Task: estimate the DFT-PBEsol result for rhombohedral potassium gold antimonide K<sub>5</sub>AuSb<sub>2</sub> (space group R-3m).
Answer: bulk modulus 18 GPa